Simulation summary

crystal, system, method, remark, result
elementary step *COH → *CO + *H on tetragonal-phase MoSi2(110) with mixed Mo/Si termination, -, RPBE//rev-vdW-DF2, not checked against measurements, ΔE_rxn (species adsorbed separately) -0.86 eV
reaction of adsorbed H2 with adsorbed F to give adsorbed HF and adsorbed H on Mo(321) pre-covered with 10.8 F atoms per nm², surface cell area 1.11 nm², r2SCAN+rVV10//rev-vdW-DF2, not checked against measurements, ΔE_rxn (species adsorbed separately) 0.30 eV
reaction Al(CH3CH(CH2)CH3)2(CH3)* → Al(CH3CH(CH2)CH3)2* + CH3* on Al-terminated D023-ZrAl3(110), -, RPBE//rev-vdW-DF2, this method puts whole depositions too far uphill, ΔE_rxn (species adsorbed separately) -0.23 eV
decomposition of surface-bound SiFCH3 to surface-bound SiCH3 and F on Si-terminated ZrSi2(021) (c < a < b), -, rev-vdW-DF2, not checked against measurements, ΔE_rxn (species adsorbed separately) -0.32 eV
surface reaction CO2_ads → CO_ads + O_ads on Rh(111) with 9.9 × 10¹⁴ cm⁻² of preadsorbed O, surface cell area 1.01 nm², r2SCAN+rVV10//rev-vdW-DF2, "not checked against measurements; the layer rearranges into a higher form than its reference, and a lower one may exist; the search may have missed a lower arrangement of the layer; the slab's lower magnetic state isn't used", ΔE_rxn (species adsorbed separately) 0.92 eV
Al(C2H5)3* + CuCl* → Al(C2H5)3Cl* + Cu* over the Al/Cu-terminated (101) face of theta-CuAl2, -, rev-vdW-DF2, this method puts whole depositions too far uphill, ΔE_rxn (species adsorbed separately) 0.18 eV
"hydroxylated monoclinic ZrO2(-111), with 4.5 bridging OH per nm²", "reaction O-H* + Ta(NMe2)5 → O-Ta(NMe2)4* + HNMe2 (first ligand exchange), 1.33 nm² supercell", RPBE//r2SCAN+rVV10, not checked against measurements, "ΔE from infinitely separated reactants to infinitely separated products -0.09 eV; ΔE_rxn (separated reactants → separated products, best site found) 0.15 eV; pre-desorption reaction energy E_rxn (vs. separated reactants) 0.35 eV; energy required to desorb the gaseous product -0.44 eV"
reaction Ru(acac)2(CO)2* → Ru(acac)2(CO)* + CO* on Al/Ru-terminated RuAl(110), acac: acetylacetonate, RPBE//rev-vdW-DF2, this method puts whole depositions too far uphill, ΔE_rxn (species adsorbed separately) -1.05 eV
surface reaction W(cyclo[CCHCHCHCHCH])(C6H6)_ads → W(C6H6)_ads + cyclo[CCHCHCHCHCH]_ads on W(110), -, r2SCAN+rVV10//rev-vdW-DF2, "this method puts whole depositions too far uphill; an adsorbate's ring lies on the surface, and has nearly left its metal", ΔE_rxn (species adsorbed separately) 0.24 eV
the reaction cyclo[C(CH3)CH(O)CHCCH]* + O* → cyclo[C(CH3)CCCHCH(O)]* + OH* on Ir(100), -, RPBE//rev-vdW-DF2, not checked against measurements, ΔE_rxn (species adsorbed separately) -0.12 eV
reaction Cu(C2H4)* → Cu* + C2H4* on Al/Cu-terminated η2-CuAl(001) (axes b < c < a), -, rev-vdW-DF2, this method puts whole depositions too far uphill, ΔE_rxn (species adsorbed separately) -0.16 eV
"H-covered Si(110) surface, apart from the reacting sites", "reaction F* + H* → HF(g) (recombinative desorption) at two top atoms that face each other across a trough (Ge-F and Ge-H), 1.25 nm² surface cell", RPBE//r2SCAN+rVV10, not checked against measurements, "net reaction energy to the desorbed, separated products 1.70 eV; surface reaction energy excluding product desorption 1.66 eV; ΔE_des of the gaseous product 0.04 eV"
reaction TaCp2* → Ta(Cp)* + (Cp)* on N-terminated ε-TaN(10-11), -, rev-vdW-DF2, this method puts whole depositions too far uphill, ΔE_rxn (species adsorbed separately) -0.14 eV
GeSe2 in the amorphous state, "reaction Ge-Se + HF → Ge-F + H-Se of one molecule with one Ge-Se bond, site selected for a low-lying product state, Ge–Se distance 2.4 Å, first shell of 4 Se for the attacked Ge and 2 Ge for the leaving Se, Ge–Se–Ge = 79°", r2SCAN on r2SCAN+rVV10 geometries, the same calculation in r2SCAN+rVV10 missed its lab check on reaction energies; a learned potential made the glass, reaction energy relative to the gas-phase molecule and the pristine glass (negative = exothermic) -0.19 eV
otherwise clean Ge(001)-2×1, "reaction Ga(CH3)2* → GaCH3* + CH3* (decomposition of an adsorbed fragment; the group's CH3 moves to a surface Ge atom that is three or more bonds from its site, and its Ga atom bonds to a surface Ge atom that is bonded to its site) at neighbouring atoms of two dimers in one row (Ge-Ga(CH3)2 and Ge-CH3), 2.56 nm² cell", r2SCAN+rVV10, not checked against measurements; the surface rearranged as it relaxed, "E_rxn -0.38 eV; reaction energy to the product, at the best site found -0.83 eV"
the reaction Hf(NH3)Br2* → Hf(HBr)(NH2)Br* on Hf/N-terminated HfN(100), -, RPBE//rev-vdW-DF2, this method puts whole depositions too far uphill, ΔE_rxn (species adsorbed separately) 1.50 eV
the reaction Si3H8* → SiH3SiH2SiH2* + H* on Co/Si-terminated CoSi(100) precovered with 2.6 acac per nm², "1.56 nm² cell, acac: acetylacetonate", optB88-vdW//rev-vdW-DF2, not checked against measurements; an adsorbate has partly split; it may split as it lands, ΔE_rxn (species adsorbed separately) 0.26 eV
cyclo[CH2CH2CH2CH2CH](a) → cyclo[CH2CH2CH2CHCH](a) + H(a) step on a Ni2Al3(10-11) slab with Al termination, -, RPBE//rev-vdW-DF2, not checked against measurements, ΔE_rxn (species adsorbed separately) -0.16 eV
H/Si(110) at a coverage of one H on every top-layer Si atom, "etch step F(g) → F (on the site's neighbour Si), with the surface's Si-Si (the named bond) parted (the first reaction of F• near the Si-Si chain bond of (*Si)(*SiH)SiF2; once the site has reacted with 1 HF), 1.25 nm² surface cell", RPBE//r2SCAN+rVV10, not checked against measurements, energy change on forming the product from the separated reactants -2.99 eV
α-AlF3(01-12) at its fivefold site, "ligand transfer F* + HBr → Br* + HF, which hands Br to a top Al atom (originally bonded to 5 F), 1.92 nm² cell", rev-vdW-DF2//r2SCAN+rVV10, not checked against measurements; the ligand ends on another atom, ΔEr from isolated reactants to desorbed products 0.38 eV
cleavage of SiH2Cl2* into SiH2Cl* + Cl* on a NbSi2(10-12) slab terminated by Si and pre-covered by 7.8 CH3 per nm², surface cell area 1.53 nm², r2SCAN+rVV10//rev-vdW-DF2, "not checked against measurements; the surface itself rearranges; it may split as it lands; the layer rearranges into a higher form than its reference, and a lower one may exist; may include a further rebuilding of the surface", ΔE_rxn (species adsorbed separately) -0.36 eV
"breakdown of surface-bound CH3NCCH to adsorbed CH3N and CHC fragments on (010)-oriented ScSi (Sc/Si surface termination, unit cell edges c < a < b)", -, r2SCAN+rVV10//rev-vdW-DF2, not checked against measurements, ΔE_rxn (species adsorbed separately) 0.93 eV
Cl–H bond cleavage in HCl* on Si-terminated Mo3Si(110) precovered to 8.9 C per nm², surface cell area 1.35 nm², optB88-vdW//rev-vdW-DF2, not checked against measurements; the surface itself rearranges; may include a further rebuilding of the surface, ΔE_rxn (species adsorbed separately) -1.78 eV
amorphous LaAlO3, "reaction Al-O + H2O → Al-OH + H-O of one molecule with one Al-O bond, mean over 3 typical bonds", r2SCAN on r2SCAN+rVV10 geometries, the same calculation in r2SCAN+rVV10 missed its lab check on reaction energies; a learned potential made the glass; the search is unsure in glasses with a metal; many such bonds gave no path; at some sites the attacked bond doesn't fully break, reaction energy relative to the gas-phase molecule and the pristine glass (negative = exothermic) 0.59 eV
reaction (EtCp)* → cyclo[C(CHCH3)CHCHCHCH]* + H* on Co/Si-terminated CoSi2(110), -, r2SCAN+rVV10//rev-vdW-DF2, not checked against measurements, ΔE_rxn (species adsorbed separately) -0.39 eV
diamond(111) with H covering the rest of the surface, "reaction CH3* + H* → CH4(g) (recombinative desorption) at two neighbouring top atoms (C-CH3 and C-H), 0.88 nm² supercell", rev-vdW-DF2//r2SCAN+rVV10, not checked against measurements; a structure isn't fully relaxed, "ΔE_rxn to the adsorbed products, prior to product desorption 3.22 eV; energy required to desorb the gaseous product 0.14 eV"
"CH3CH(CH2)NCHCH(ads) → CH3C(CH2)NCHCH(ads) + H(ads) on NiSi(010) (Ni/Si termination, b < a < c)", -, optB88-vdW//rev-vdW-DF2, not checked against measurements, ΔE_rxn (species adsorbed separately) 0.19 eV
"GaN(0001), with three F for every four top Ga atoms", "ligand transfer F* + AlCl(CH3)2 → CH3* + AlFCl(CH3), which hands CH3 to a top Ga atom (originally bonded to 3 N and 3 F), 1.40 nm² cell", RPBE//r2SCAN+rVV10, not checked against measurements; the polar slab has an unscreened field, "energy of the adsorbed product state with respect to the separated reactants -2.71 eV; energy of reaction from isolated reactants to desorbed products, with the surface in its most stable structure found -1.03 eV"
reaction SiH4* → SiH3* + H* on Ni-terminated δ-Ni2Si(100) (axes b < a < c) precovered with 2.9 CH2CHCH2 per nm², surface cell area 1.05 nm², optB88-vdW//rev-vdW-DF2, "not checked against measurements; the layer rearranges into a higher form than its reference, and a lower one may exist", ΔE_rxn (species adsorbed separately) -0.08 eV
"hydroxylated α-cristobalite SiO2(101) (single silanols, 4.9 OH/nm²)", "reaction O-SiH2(NHtBu)* + OH → O-SiH(NHtBu)* + H2O (hydrogen abstraction by a radical; following O-H* + SiH2(NHtBu)2 → O-SiH2(NHtBu)* + tBuNH2; the grafted Si is bonded to one O of the surface), 1.63 nm² supercell", HSE06-D3(BJ)//r2SCAN+rVV10 with a CCSD(T) cluster correction, not checked against measurements, ΔE from infinitely separated reactants to infinitely separated products -1.14 eV; pre-desorption reaction energy E_rxn (vs. separated reactants) -1.25 eV; energy required to desorb the gaseous product 0.11 eV
Ta3N5 in the amorphous state, "reaction Ta-N + H2S → Ta-SH + H-N of one molecule with one Ta-N bond, average of 2 typical bonds", rev-vdW-DF2 on r2SCAN+rVV10 geometries, the same calculation in r2SCAN+rVV10 missed its lab check on reaction energies; a learned potential made the glass; the search is unsure in glasses with a metal; many such bonds gave no path; at some sites the attacked bond doesn't fully break; at some sites it includes a lasting rearrangement of the glass, reaction energy relative to the gas-phase molecule and the pristine glass (negative = exothermic) 0.64 eV
clean hexagonal La2O3(0001), "etch step COF2(g) → COF (on 1 La and 1 O) + F (on 3 La), with the surface's La-O formed (COF2 breaking its C-F bond), 1.20 nm² surface cell", HSE06-D3(BJ)//r2SCAN+rVV10, not checked against measurements, energy change on forming the product from the separated reactants -2.65 eV